| crystal | system | method | remark | result |
|---|---|---|---|---|
| dissociation step *CHCO → *CH + *CO on the (110) facet of RuAl terminated by both Al and Ru | - | rev-vdW-DF2 | not checked against measurements | reaction energy (each species adsorbed separately) -1.23 eV |
| short-circuited Rh(111)/Hf0.5Zr0.5O2(111)/Rh(111) capacitor with the film in the ferroelectric Pca2_1 phase | 6 cation planes thick, ordered alloy, fcc Rh strained to fit the film, abrupt single-domain model, polarization counted from cubic fluorite, with 1 O added for each outermost cation at its top interface, polarized away from the top interface | RPBE on r²SCAN+rVV10 geometries | not checked against measurements | shift of the top interface's electron barrier from the stoichiometric interface's 0.65 eV |